Simulation summary

CsCl-type LiPb; r²SCAN; modulus of rigidity (G): 11 GPa; modulus of elasticity: 29 GPa
Mg8Mo16O31N in Cm; r2SCAN+U; modulus of rigidity (G): 47 GPa; modulus of elasticity: 128 GPa
barium ruthenium copper phosphide (Ba2Ru2Cu4P5) in I4mm; r²SCAN; modulus of rigidity (G): 40 GPa; modulus of elasticity: 103 GPa
ZrTaBC in Cmcm; r²SCAN; modulus of rigidity (G): 169 GPa; modulus of elasticity: 415 GPa
Rb8K8Na7InAl8F48 in Fm-3m; r²SCAN; modulus of rigidity (G): 28 GPa; modulus of elasticity: 72 GPa
thorium aluminum carbide (ThAl4C4) in P-3m1; r²SCAN; modulus of rigidity (G): 112 GPa; modulus of elasticity: 271 GPa
potassium zinc tantalum telluride (K3Zn2TaTe6) in I4/mcm; r2SCAN+rVV10; modulus of rigidity (G): 14 GPa; modulus of elasticity: 35 GPa
Hf8Si8PS7 in P4mm; r²SCAN; modulus of rigidity (G): 102 GPa; modulus of elasticity: 246 GPa
Nb2Mo2O11 in P21212; r²SCAN; modulus of rigidity (G): 55 GPa; modulus of elasticity: 145 GPa
cesium rhodium aluminum telluride (CsRh8Al6Te2) in P4/mmm; r²SCAN; modulus of rigidity (G): 55 GPa; modulus of elasticity: 134 GPa
scandium ruthenium antimonide (Sc6RuSb2) in P-62m; r²SCAN; modulus of rigidity (G): 42 GPa; modulus of elasticity: 108 GPa
TaW8 in P-3m1; r²SCAN; modulus of rigidity (G): 150 GPa; modulus of elasticity: 388 GPa